DFT results

When an In atom (bonded to 5 O; 3.56 Å from the defect) at an O vacancy holding one H (charge +1; as H on metal; the missing O was bonded to 4 In; nearest metals In at 2.1 Å, In at 2.2 Å, In at 2.6 Å, In at 3.0 Å and In at 3.5 Å) in amorphous In-Zn oxide (In:Zn = 2:1) is calculated with LAK on r2SCAN geometries (remark: such values missed their lab check, which had only other elements; a learned potential made the glass), the C_Q(¹¹⁵In) is 329 MHz.

When an In atom (bonded to 6 O; 3.83 Å from the defect) at interstitial H (charge -1; as a hydroxyl; nearest metals In at 2.5 Å, Ga at 2.6 Å, In at 2.8 Å, In at 2.8 Å and Zn at 2.9 Å) in amorphous InGaZnO4 of low density (5.53 g/cm³) is calculated with r2SCAN (remark: such values missed their lab check, which had only other elements; a learned potential made the glass; it may ionize in a larger cell; metals trap two of the electrons, and in HSE06 such forms are almost never as stable as charge +1), the C_Q(¹¹⁵In) is -182 MHz and the EFG asymmetry parameter η is 0.10.

When an In atom (bonded to 5 O; 3.14 Å from the defect) at interstitial H (charge -1; as a hydroxyl; nearest metals Zn at 2.6 Å, In at 2.8 Å, In at 2.9 Å, In at 3.1 Å and In at 3.1 Å) in amorphous mixed oxide of indium, gallium and zinc in the atomic proportions 5:1:3 is calculated with r2SCAN (remark: such values missed their lab check, which had only other elements; a learned potential made the glass; metals trap two of the electrons, and in HSE06 such forms are almost never as stable as charge +1; includes a lasting rearrangement of the glass), the C_Q(¹¹⁵In) is -186 MHz and the EFG asymmetry parameter η is 0.45.

When an In atom (bonded to 6 O; to 5 O without the defect; 3.64 Å from the defect) at an O vacancy (charge 0; the missing O was bonded to 3 In; nearest metals In at 1.3 Å, In at 1.9 Å, In at 2.5 Å, In at 3.6 Å and In at 3.6 Å) in amorphous mixed oxide of indium, gallium and zinc in the atomic proportions 10:1:1 is calculated with HSE06 on r2SCAN geometries (remark: such values missed their lab check, which had only other elements; a learned potential made the glass; includes a lasting rearrangement of the glass), the C_Q(¹¹⁵In) is -286 MHz.

When an In atom (bonded to 5 O and 1 H; to 6 O without the defect; 2.30 Å from the defect) at an O vacancy holding two H (charge +2; as one H on metal and a hydroxyl; the missing O was bonded to 3 In and 1 Ga; nearest metals Ga at 1.8 Å, In at 2.3 Å, In at 2.5 Å, In at 2.5 Å and Ga at 3.6 Å) in amorphous mixed oxide of indium, gallium and zinc in the atomic proportions 2:1:2 is calculated with HSE06 on r2SCAN geometries (remark: such values missed their lab check, which had only other elements; a learned potential made the glass), the C_Q(¹¹⁵In) is 107 MHz.

When an In atom (bonded to 6 O; 3.45 Å from the defect) at interstitial H (charge -1; as H on metal; nearest metals Ga at 1.5 Å, Ga at 2.8 Å, Ga at 3.1 Å, Ga at 3.3 Å and In at 3.4 Å) in amorphous indium gallium oxide with an atomic In:Ga ratio of 1:5 is calculated with LAK on r2SCAN geometries (remark: such values missed their lab check, which had only other elements; a learned potential made the glass; usually not the lowest form at this charge), the C_Q(¹¹⁵In) is -214 MHz.

We ran r2SCAN on an In atom (bonded to 6 O; 3.04 Å from the defect) at interstitial H (charge -1; as H on metal; nearest metals Zn at 1.6 Å, In at 1.8 Å, In at 3.0 Å, Ga at 3.2 Å and In at 3.2 Å) in amorphous mixed oxide of indium, gallium and zinc in the atomic proportions 4:1:1 (remark: such values missed their lab check, which had only other elements; a learned potential made the glass; usually not the lowest form at this charge) and found that its C_Q(¹¹⁵In) is 108 MHz and its EFG asymmetry parameter η is 0.35.

We ran LAK on r2SCAN geometries on an In atom (bonded to 5 O; 3.96 Å from the defect) at an O vacancy (charge +2; the missing O was bonded to 1 In, 1 Ga and 2 Zn; nearest metals Zn at 2.0 Å, Zn at 2.3 Å, In at 2.6 Å, Ga at 2.6 Å and In at 3.3 Å) in amorphous In-Ga-Zn oxide (In:Ga:Zn = 3:1:2) (remark: such values missed their lab check, which had only other elements; a learned potential made the glass) and found that its C_Q(¹¹⁵In) is -154 MHz.

When an In atom (bonded to 5 O; to 6 O without the defect; 2.97 Å from the defect) at an O vacancy holding one H (charge +1; as H on metal; the missing O was bonded to 4 In; nearest metals In at 2.1 Å, In at 2.2 Å, In at 2.3 Å, In at 3.0 Å and Ga at 3.3 Å) in amorphous indium gallium oxide with an atomic In:Ga ratio of 3:1 is calculated with LAK on r2SCAN geometries (remark: such values missed their lab check, which had only other elements; a learned potential made the glass; the sign means little, as η is near 1), the C_Q(¹¹⁵In) is 274 MHz.

We ran r2SCAN on an In atom (bonded to 6 O; 2.44 Å from the defect) at interstitial H (charge +1; as a hydroxyl; nearest metals In at 2.4 Å, In at 2.4 Å, In at 2.8 Å, In at 2.9 Å and In at 3.3 Å) in amorphous-phase In2O3 (remark: such values missed their lab check, which had only other elements; a learned potential made the glass) and found that its C_Q(¹¹⁵In) is -103 MHz and its EFG asymmetry parameter η is 0.52.

We ran r2SCAN on an In atom (bonded to 6 O at 2.11 to 2.44 Å) (the lower in coupling of 2 such) in amorphous mixed oxide of indium, gallium and zinc in the atomic proportions 2:1:1 (defect-free, melt-quenched sample 4) (remark: such values missed their lab check, which had only other elements; a learned potential made the glass) and found that its C_Q(¹¹⁵In) is -156 MHz and its EFG asymmetry parameter η is 0.78.

We ran HSE06 on r2SCAN geometries on an In atom (bonded to 5 O; 3.60 Å from the defect) at an O vacancy holding one H (charge +1; as H on metal; the missing O was bonded to 2 In and 1 Zn; nearest metals Zn at 1.8 Å, In at 2.0 Å, In at 2.3 Å, In at 3.3 Å and Zn at 3.5 Å) in amorphous mixed oxide of indium, gallium and zinc in the atomic proportions 2:1:3 (remark: such values missed their lab check, which had only other elements; a learned potential made the glass) and found that its C_Q(¹¹⁵In) is -145 MHz.

When an In atom (bonded to 5 O at 2.06 to 2.29 Å) in amorphous In-Ga-Zn oxide (In:Ga:Zn = 4:2:3) (defect-free, quenched sample 5) is calculated with r2SCAN with semicore states (remark: such values missed their lab check, which had only other elements; a learned potential made the glass), the C_Q(¹¹⁵In) is -115 MHz.

We ran r2SCAN on an In atom (bonded to 4 O and 1 H; to 5 O without the defect; 1.90 Å from the defect) at an O vacancy holding one H (charge +1; as H on metal; the missing O was bonded to 1 In and 2 Ga; nearest metals Zn at 2.0 Å, In at 2.3 Å, Ga at 2.7 Å, Ga at 3.1 Å and Ga at 3.4 Å) in amorphous In-Ga-Zn oxide (In:Ga:Zn = 1:4:1) (remark: such values missed their lab check, which had only other elements; a learned potential made the glass; includes a lasting rearrangement of the glass) and found that its C_Q(¹¹⁵In) is -96 MHz and its EFG asymmetry parameter η is 0.21.

We ran r2SCAN with semicore states on an In atom (bonded to 6 O at 2.14 to 2.40 Å) in amorphous indium zinc oxide with an atomic In:Zn ratio of 1:3 (defect-free, melt-quenched sample 2) (remark: such values missed their lab check, which had only other elements; a learned potential made the glass) and found that its C_Q(¹¹⁵In) is 158 MHz.

When an In atom (bonded to 6 O; 3.74 Å from the defect) at an O vacancy holding one H (charge +1; as H on metal; the missing O was bonded to 2 In and 2 Zn; nearest metals Zn at 2.0 Å, In at 2.1 Å, In at 2.4 Å, Zn at 2.6 Å and Zn at 3.1 Å) in amorphous mixed oxide of indium, gallium and zinc in the atomic proportions 3:1:1 is calculated with r2SCAN (remark: such values missed their lab check, which had only other elements; a learned potential made the glass), the C_Q(¹¹⁵In) is -281 MHz and the EFG asymmetry parameter η is 0.52.

When an In atom (bonded to 6 O; 3.04 Å from the defect) at interstitial H (charge -1; as a hydroxyl; nearest metals In at 2.7 Å, In at 2.8 Å, In at 2.8 Å, In at 2.8 Å and In at 2.9 Å) in amorphous indium zinc oxide with an atomic In:Zn ratio of 5:1 is calculated with HSE06 on r2SCAN geometries (remark: such values missed their lab check, which had only other elements; a learned potential made the glass; metals trap two of the electrons, and in HSE06 such forms are almost never as stable as charge +1; includes a lasting rearrangement of the glass), the C_Q(¹¹⁵In) is -137 MHz.

When an In atom (bonded to 6 O; 3.37 Å from the defect) at interstitial H (charge -1; as a hydroxyl; nearest metals Ga at 2.7 Å, In at 2.7 Å, In at 2.8 Å, In at 2.9 Å and In at 3.1 Å) in amorphous mixed oxide of indium, gallium and zinc in the atomic proportions 2:2:1 is calculated with r2SCAN (remark: such values missed their lab check, which had only other elements; a learned potential made the glass; metals trap two of the electrons, and in HSE06 such forms are almost never as stable as charge +1), the C_Q(¹¹⁵In) is 240 MHz and the EFG asymmetry parameter η is 0.42.

When an In atom (with a share of the trapped electrons; neighbours O at 2.09, 2.15, 2.38 and 2.54 Å; nearest metal Zn at 2.61 Å; 3.06 Å from the defect) at interstitial H (charge -1; as a hydroxyl; nearest metals In at 2.7 Å, In at 2.7 Å, In at 2.9 Å, In at 3.1 Å and Zn at 3.1 Å) in amorphous indium zinc oxide with an atomic In:Zn ratio of 1:1 is calculated with r2SCAN (remark: such values missed their lab check, which had only other elements; a learned potential made the glass; it may ionize in a larger cell; metals trap two of the electrons, and in HSE06 such forms are almost never as stable as charge +1; includes a lasting rearrangement of the glass), the C_Q(¹¹⁵In) is -386 MHz and the EFG asymmetry parameter η is 0.88.

We ran r2SCAN on an In atom (bonded to 5 O; to 6 O without the defect; 2.93 Å from the defect) at an O vacancy (charge 0; the missing O was bonded to 4 In; nearest metals In at 1.7 Å, In at 1.8 Å, In at 2.5 Å, Zn at 2.9 Å and In at 2.9 Å) in amorphous In-Zn oxide (In:Zn = 1:2) (remark: such values missed their lab check, which had only other elements; a learned potential made the glass; includes a lasting rearrangement of the glass) and found that its C_Q(¹¹⁵In) is 207 MHz and its EFG asymmetry parameter η is 0.41.

We ran HSE06 on r2SCAN geometries on an In atom (bonded to 5 O; 3.80 Å from the defect) at interstitial H (charge +1; as a hydroxyl; nearest metals Ga at 2.4 Å, Zn at 2.5 Å, Ga at 3.1 Å, In at 3.2 Å and Zn at 3.7 Å) in amorphous In-Ga-Zn oxide (In:Ga:Zn = 3:2:1) (remark: such values missed their lab check, which had only other elements; a learned potential made the glass) and found that its C_Q(¹¹⁵In) is 245 MHz.

We ran r2SCAN with semicore states on an In atom (bonded to 5 O at 2.09 to 2.30 Å) in amorphous mixed oxide of indium, gallium and zinc in the atomic proportions 1:2:1 (defect-free, melt-quenched sample 1) (remark: such values missed their lab check, which had only other elements; a learned potential made the glass) and found that its C_Q(¹¹⁵In) is -234 MHz.

When an In atom (bonded to 5 O; 2.72 Å from the defect) at interstitial H (charge -1; as H on metal; nearest metals Zn at 1.6 Å, Zn at 1.6 Å, In at 2.7 Å, Zn at 3.1 Å and Zn at 3.2 Å) in amorphous mixed oxide of indium, gallium and zinc in the atomic proportions 1:3:6 is calculated with LAK on r2SCAN geometries (remark: such values missed their lab check, which had only other elements; a learned potential made the glass; usually not the lowest form at this charge; includes a lasting rearrangement of the glass), the C_Q(¹¹⁵In) is -362 MHz.